{"compound": "isolated system of one neutral magnesium atom and one neutral aluminum atom", "system": "lowest electronic state found, relative to the separate atoms", "method": "scalar-relativistic ωB97M-V", "remark": "not checked against measurements", "interatomic potential energy U(r) at r = 0.1 Å [eV]": 11600.4, "interatomic potential energy U(r) at r = 0.125 Å [eV]": 8148.0, "interatomic potential energy U(r) at r = 0.15 Å [eV]": 6021.5, "interatomic potential energy U(r) at r = 0.2 Å [eV]": 3581.2, "interatomic potential energy U(r) at r = 0.25 Å [eV]": 2264.5, "interatomic potential energy U(r) at r = 0.3 Å [eV]": 1500.9}
{"compound": "isolated system of one neutral iron atom and one neutral iodine atom", "system": "lowest electronic state found, relative to the separate atoms", "method": "scalar-relativistic Hartree-Fock", "remark": "not checked against measurements", "interatomic potential energy U(r) at r = 0.7 Å [eV]": 664.5, "interatomic potential energy U(r) at r = 0.8 Å [eV]": 414.8, "interatomic potential energy U(r) at r = 0.9 Å [eV]": 267.2, "interatomic potential energy U(r) at r = 1 Å [eV]": 172.0, "interatomic potential energy U(r) at r = 1.1 Å [eV]": 112.2, "interatomic potential energy U(r) at r = 1.2 Å [eV]": 74.46}
{"compound": "an isolated pair of neutral Mn and Ge atoms", "system": "lowest electronic state found, relative to the separate atoms", "method": "scalar-relativistic PBE0", "remark": "not checked against measurements", "interatomic potential energy U(r) at r = 2 Å [eV]": -0.870, "interatomic potential energy U(r) at r = 2.2 Å [eV]": -1.644}
{"compound": "isolated system of one neutral sodium atom and one neutral iridium atom", "system": "lowest electronic state found, relative to the separate atoms", "method": "scalar-relativistic Hartree-Fock", "remark": "not checked against measurements", "interatomic potential energy U(r) at r = 0.6 Å [eV]": 684.8, "interatomic potential energy U(r) at r = 0.7 Å [eV]": 400.2, "interatomic potential energy U(r) at r = 0.8 Å [eV]": 246.3}
{"compound": "isolated system of one neutral krypton atom and one neutral hafnium atom", "system": "lowest electronic state found, relative to the separate atoms", "method": "scalar-relativistic PBE0", "remark": "not checked against measurements; lacks spin-orbit coupling, which matters here", "interatomic potential energy U(r) at r = 3 Å [eV]": 0.243, "interatomic potential energy U(r) at r = 3.25 Å [eV]": 0.148, "interatomic potential energy U(r) at r = 3.5 Å [eV]": 0.074}
{"compound": "isolated system of one neutral xenon atom and one neutral platinum atom", "system": "lowest electronic state found, relative to the separate atoms", "method": "scalar-relativistic ωB97M-V", "remark": "not checked against measurements; lacks spin-orbit coupling, which matters here", "interatomic potential energy U(r) at r = 2 Å [eV]": 2.422, "interatomic potential energy U(r) at r = 2.2 Å [eV]": 0.124, "interatomic potential energy U(r) at r = 2.4 Å [eV]": -0.535}
{"compound": "isolated system of one neutral germanium atom and one neutral bismuth atom", "system": "lowest electronic state found, relative to the separate atoms", "method": "scalar-relativistic MP2", "remark": "not checked against measurements; lacks spin-orbit coupling, which matters here", "interatomic potential energy U(r) at r = 1.8 Å [eV]": 4.119, "interatomic potential energy U(r) at r = 2 Å [eV]": -0.232, "interatomic potential energy U(r) at r = 2.2 Å [eV]": -1.900}
{"compound": "isolated system of one neutral scandium atom and one neutral niobium atom", "system": "lowest electronic state found, relative to the separate atoms", "method": "scalar-relativistic MP2", "remark": "not checked against measurements; less sure, as one determinant describes the pair poorly", "interatomic potential energy U(r) at r = 2 Å [eV]": -2.431}
{"compound": "an isolated pair of neutral Co and Tc atoms", "system": "lowest electronic state found, relative to the separate atoms", "method": "scalar-relativistic MP2", "remark": "not checked against measurements; less sure, as one determinant describes the pair poorly", "interatomic potential energy U(r) at r = 0.9 Å [eV]": 172.1, "interatomic potential energy U(r) at r = 2 Å [eV]": -1.049}
{"compound": "isolated system of one neutral fluorine atom and one neutral neon atom", "system": "lowest electronic state found, relative to the separate atoms", "method": "scalar-relativistic MP2", "remark": "not checked against measurements", "interatomic potential energy U(r) at r = 2.2 Å [eV]": 0.082, "interatomic potential energy U(r) at r = 2.4 Å [eV]": 0.025}
{"compound": "an isolated pair of neutral Ar and Fe atoms", "system": "lowest electronic state found, relative to the separate atoms", "method": "scalar-relativistic PBE0", "remark": "not checked against measurements", "interatomic potential energy U(r) at r = 1.8 Å [eV]": 3.022, "interatomic potential energy U(r) at r = 2 Å [eV]": 1.520, "interatomic potential energy U(r) at r = 2.2 Å [eV]": 0.868, "interatomic potential energy U(r) at r = 2.4 Å [eV]": 0.555, "interatomic potential energy U(r) at r = 2.6 Å [eV]": 0.374, "interatomic potential energy U(r) at r = 2.8 Å [eV]": 0.250}
{"compound": "isolated system of one neutral gallium atom and one neutral selenium atom", "system": "lowest electronic state found, relative to the separate atoms", "method": "scalar-relativistic ωB97M-V", "remark": "not checked against measurements", "interatomic potential energy U(r) at r = 1.2 Å [eV]": 42.85, "interatomic potential energy U(r) at r = 1.3 Å [eV]": 26.62, "interatomic potential energy U(r) at r = 1.4 Å [eV]": 15.89, "interatomic potential energy U(r) at r = 1.5 Å [eV]": 8.760, "interatomic potential energy U(r) at r = 1.6 Å [eV]": 4.045, "interatomic potential energy U(r) at r = 1.8 Å [eV]": -0.941}